DFT results

At the rev-vdW-DF2 level, the CCH2CH2CH(O)CHC adsorbate on Ru(0001) shows a q_ads (Bader) of -1.39 e, a Δφ on adsorption at 1.02 nm² per adsorbate of -0.87 eV and an upper end of the adsorbate's harmonic vibrational spectrum of 3030 1/cm.
At the RPBE//rev-vdW-DF2 level, the (10-11) surface of WAl5 (P6322) (outer planes as cut: Al/Al/Al/Al at depths of 0.0/0.3/0.6/0.9 Å, number 2 by rising energy of 2 such terminations, which differ deeper down) (remark: not checked against measurements) shows a surface energy γ (at mid-range chemical potentials) of 1.43 J/m2.